Computed values

orthorhombic TaGaO₄ in Pnc2, #30, chromium on the gallium site (Cr_Ga); the study of a defect (r2SCAN, against HSE06's band edges); defect's formation energy in mid-gap, under the growth that favours it -0.03 eV
SnTaO3 in C2, interstitial Cl; the study of a defect (r2SCAN, against HSE06's band edges); defect's formation energy in mid-gap, under the growth that favours it -0.49 eV; interstitial's formation energy in mid-gap, from its element -2.20 eV
monoclinic Sn₂BaS₃ in P2₁/m, #11, interstitial fluorine atom (Fᵢ); the study of a defect (r2SCAN+rVV10, against HSE06's band edges); defect's formation energy in mid-gap, under the growth that favours it 1.07 eV; interstitial's formation energy in mid-gap, from its element -3.25 eV
Sr7W4O19 in C2/m, interstitial P; the study of a defect (r2SCAN, against HSE06's band edges, with one trapped carrier's self-interaction removed); defect's formation energy in mid-gap, under the growth that favours it -0.77 eV; interstitial's formation energy in mid-gap, from its element -2.58 eV
orthorhombic ordered Sn₀.₅Ge₀.₅O₂ in Cmmm, #65, interstitial chlorine atom (Clᵢ); the study of a defect (r2SCAN, against HSE06's band edges, with one trapped carrier's self-interaction removed); defect's formation energy in mid-gap, under the growth that favours it 6.77 eV; interstitial's formation energy in mid-gap, from its element 5.57 eV
tetragonal ordered Cd₀.₅Zn₀.₅S in P4̄m2, #115, copper on the zinc site (Cu_Zn); the study of a defect (r2SCAN, against HSE06's band edges); defect's formation energy in mid-gap, under the growth that favours it 0.45 eV
cubic ordered In₀.₁₂₅Ga₀.₈₇₅Sb in F4̄3m, #216, cobalt on the gallium site (Co_Ga); the study of a defect (r2SCAN+rVV10, against HSE06's band edges); defect's formation energy in mid-gap, under the growth that favours it 1.17 eV; defect's formation energy in mid-gap on its cheapest site, under the growth that favours it 1.17 eV
Sr3PdAs2 in Pnma, interstitial Br; the study of a defect (r2SCAN+rVV10, against HSE06's band edges); defect's formation energy in mid-gap, under the growth that favours it 2.73 eV; interstitial's formation energy in mid-gap, from its element -1.01 eV